monoclinic zirconium oxide (P21/c, no. 14), Nb(Zr)–Sc(Zr), charge +1, spin 1/2, about C1 symmetry, nucleus: Sc with 7 O at 2.12 to 2.31 Å, part of the defect, 2.2 Å from the atom with the most spin; DD-PBE0 on HSE06 geometries (remark: transition-metal guests' couplings missed their lab check; a lower, rearranged state exists); isotropic ⁴⁵Sc hyperfine coupling a -11.7 MHz; axial ⁴⁵Sc hyperfine coupling b (A∥ = a + 2b) 0.58 MHz
HfSiO4 (hafnium orthosilicate) (I41/amd, no. 141), Sc(Hf) center, charge +1, spin 1, about C1 symmetry, nucleus: Sc with 8 O at 2.05 to 2.77 Å, part of the defect, 2.29 Å from the atom with the most spin; DD-PBE0 on HSE06 geometries (remark: transition-metal guests' couplings missed their lab check; a lower, rearranged state exists); isotropic ⁴⁵Sc hyperfine coupling a -7.91 MHz; axial ⁴⁵Sc hyperfine coupling b (A∥ = a + 2b) -0.40 MHz